Simulation summary

With optB88-vdW//rev-vdW-DF2, we obtain for *CH3OH → *CH3O + *H on CH2CHCHCH2*-precovered Mo(110), 1.8 CH2CHCHCH2* nm⁻² (1.12 nm² cell) (remark: not checked against measurements; the layer has a lower arrangement that the search missed) a reaction energy for separately adsorbed reactants and products of -1.68 eV.

With r2SCAN+rVV10//rev-vdW-DF2, we obtain for HCOOH* → COOH* + H* on Ru(0001) precovered with 1.3 hfac nm⁻² (1.59 nm² cell, hfac: hexafluoroacetylacetonate) (remark: not checked against measurements; an adsorbed state may be short-lived) a reaction energy for separately adsorbed reactants and products of -0.60 eV.

With RPBE//rev-vdW-DF2, we obtain for Cl loss from SiCl4* to give SiCl3* and Cl* on the Si-terminated (110) facet of Mo3Si already carrying 5.9 Si adatoms per nm² (1.35 nm² cell) (remark: not checked against measurements) a reaction energy for separately adsorbed reactants and products of 0.51 eV.

With RPBE//rev-vdW-DF2, we obtain for the reaction Ti(CH3)2Cp2* → Ti(CH3)Cp2* + CH3* on Si/Ti-terminated C54-TiSi2(131) (axes a < b < c) (remark: this method puts whole depositions too far uphill; an adsorbate's ring lies on the surface, and has nearly left its metal) a reaction energy for separately adsorbed reactants and products of -0.49 eV.

Calculations on the reaction B2H6 → H* + B2H5* (dissociative adsorption) on adsorbate-free Ta(110) (1.23 nm² cell) with RPBE//r2SCAN+rVV10 (remark: not checked against measurements; other bonds change too) yield a reaction energy relative to the separated reactants of -3.59 eV.

With rev-vdW-DF2//r2SCAN+rVV10, we obtain for the reaction O-ZnEt* + H2O → O-Zn(OH)* + C2H6 (co-reactant's ligand exchange; following O-H* + ZnEt2 → O-ZnEt* + C2H6; the grafted Zn is bonded to one O and one OH of the surface) on hydroxylated rutile SnO2(110) with 4.7 terminal OH and 4.7 bridging OH per nm² (1.29 nm² cell) (remark: not checked against measurements; other bonds change too; sensitive to the slab's thickness) a ΔE_rxn from the separated reactants to the separated products of -0.76 eV, an energy of the adsorbed products relative to the separated reactants, before desorption of -1.09 eV and a product desorption energy of 0.34 eV.

Calculations on *CH3CH2OH → *CH3CH2O + *H on PF3*-precovered Ir(111), 2.9 PF3* nm⁻² (1.03 nm² cell) with RPBE//rev-vdW-DF2 (remark: not checked against measurements) yield a reaction energy for separately adsorbed reactants and products of 0.48 eV.

With optB88-vdW//rev-vdW-DF2, we obtain for the reaction AlI2* + CuCl* → AlClI2* + Cu* on Al/Cu-terminated θ-CuAl2(101) (remark: this method puts whole depositions too far uphill) a reaction energy for separately adsorbed reactants and products of -0.28 eV.